DFT results

| Crystal | Symmetry | Case | Method | Remark | Result |
|---|---|---|---|---|---|
| C | Fd-3m | As on C's site next to N on C's site, charge +1, spin 1/2, about Cs symmetry, nucleus: C with 4 C at 1.53 to 1.54 Å, 3.71 Å from the atom with the most spin, mean of 2 alike | r2SCAN on HSE06 geometries | in a test radical the isotropic part was over 25% off the all-electron value | isotropic ¹³C hyperfine coupling constant 14.2 MHz; ¹³C anisotropic hyperfine parameter b (A∥ = a + 2b) 1.39 MHz |
| 4H-SiC | P6_3mc | gallium on the silicon site neighboring chlorine on the carbon site (GaSi–ClC), 4H polytype, charge +1, spin 1/2, on the hexagonal site of C and the hexagonal site of Si, about Cs symmetry, nucleus: C with 4 Si at 1.83 to 1.91 Å, 1.83 Å from the atom with the most spin | DFT-HSE06 | - | isotropic ¹³C hyperfine coupling constant 27.4 MHz; ¹³C anisotropic hyperfine parameter b (A∥ = a + 2b) 1.64 MHz; N↑ − N↓ in the atom's Voronoi cell 0.029 electrons; local s-channel spin population (PAW-sphere projection) 0.004 electrons; p-orbital spin population in the atom's PAW sphere 0.003 electrons |